Simulation summary

The (11-20) surface of MgYNi2Ga2 [P-3m1] (slab thickness = 8.3 Å) was studied in PBEsol, where its DOS near EF (about ±0.2 eV) equals 0.605 states/eV per atom.
The (110) surface of Cr3Pd2 [I4/mmm] (slab thickness = 7.8 Å) was studied in MS-B86bl (remark: doubtful: it includes the strain energy of another functional's geometry), where its surface formation energy equals 2.15 J m⁻².
Within r2SCAN+SOC, HfTaGa [Ima2] is found to have a DOS near EF (about ±0.4 eV) of 0.441 states/eV per atom.
Within DD-RSH-CAM, BaB2HfO6 [R-3] is found to have a calculated largest spacing between adjacent energy levels near the Fermi level of 8.531 eV and a calculated highest occupied to lowest unoccupied eigenvalue gap of 8.531 eV.
P at the Ru position (P_Ru) in tetragonal SrRuO3 [I4/mcm] (1 out of 8) was studied in PBEsol, where its DOS near EF (about ±0.4 eV) equals 0.531 states/eV per atom, its spin polarization P close to the Fermi level equals -12.07 %, its cell spin magnetic moment equals 8.146 μB and its largest atomic spin magnetic moment equals 1.054 μB.
BiSbSeTe2 [Cm] was studied in PET-OMat-S+D3(BJ) (machine-learned potential), where its volume equals 31.1 Å3/atom.
Within HSE06, Cl substituting for Te (next to 2 Cd and 2 Zn) in CdZn3Te4 [P-4m2] (1 in 16) is found to have a calculated largest spacing between adjacent energy levels near the Fermi level of 1.431 eV and a calculated highest occupied to lowest unoccupied eigenvalue gap of 0.000 eV.
Within PET-OMAD-S (machine-learned potential), a neutral interstitial B atom (B_i) in Pd5In [R32] (supercell of 24 atoms, under palladium-rich conditions) is found to have an E_form of -0.14 eV.
Within SevenNet-l3i5 (machine-learned potential), Br at the O position (Br_O) (site 3 of 4) in Ba2LaCu3O7 [P4mm] (1 out of 28) is found to have a substitution energy of 2.53 eV.
Within PBEsol, MgIn6Sn2 [P-3m1] is found to have a lowest Γ-point phonon frequency excluding acoustic modes (imaginary reported as negative) of 18.09 cm^-1.
Within PBEsol, Ga2Al3O8 [C2/m] is found to have an E_f of -2.44 eV atom⁻¹.
CsNa4LiBi2 [P3m1] was studied in PBEsol, where its Voigt–Reuss–Hill shear modulus equals 6.00 GPa, its Young's modulus E in the Hill approximation equals 15.57 GPa, its C11 equals 29.54 GPa, its C12 equals 15.09 GPa, its C13 equals 6.11 GPa and its C33 equals 14.15 GPa.
The (11-20) surface of Sr2AsI [R-3m] (9.1 Å film) was studied in HSE06, where its ionisation energy equals 3.84 eV.
YMoN3 [C2/c] was studied in N12 (remark: doubtful: it includes the strain energy of another functional's geometry), where its E_f equals -0.79 eV atom⁻¹.
Within LDA, the (110) surface of MnNiSn [F-43m] (slab thickness = 6.1 Å) is found to have a calculated band gap of 0.00 eV.
The (100) surface of LaNiGeN [P4/nmm] (slab thickness = 7.6 Å) was studied in optB88-vdW, where its DOS near EF (about ±0.2 eV) equals 0.528 states/eV per atom.
V2Mo3 [R-3m] was studied in PET-OMAD-S (machine-learned potential), where its C44 equals 92.47 GPa, its Poisson's ratio νH in the Hill approximation equals 0.355, its isotropic aggregate VP equals 5.966 km/s, its polycrystalline transverse sound velocity equals 2.825 km/s and its elastic-constant Debye temperature TD equals 389.7 K.
Within r2SCAN+SOC, Zr6PdTe2 [P-62m] is found to have a DOS near EF (about ±0.2 eV) of 0.510 states/eV per atom.
Within r2SCAN, HMnNiO3 [Cmc21] is found to have a length of lattice vector a of 2.854 Å, a b lattice parameter of 14.56 Å and a c of 5.260 Å.
VTa2NbC4 [R-3m] was studied in r2SCAN, where its DOS near EF (about ±0.4 eV) equals 0.376 states/eV per atom.
Within r2SCAN+D3(BJ), Hf3ZrSe12 [Cm] is found to have a volume of 23.7 Å3/atom.
The (11-20) surface of RuNi2Cu [R3m] (slab thickness = 7.7 Å) was studied in r2SCAN, where its WF equals 4.24 eV.
Within PBEsol, a neutral Pd vacancy (V_Pd) in YPdAuIn [F-43m] (supercell of 32 atoms) is found to have a DOS near EF (about ±0.4 eV) of 0.503 states/eV per atom.
The (110) surface of Ti5Rh4Pd [P4/mmm] (slab thickness = 8.2 Å) was studied in HISS (remark: doubtful: it includes the strain energy of another functional's geometry), where its surface formation energy equals 1.94 J m⁻².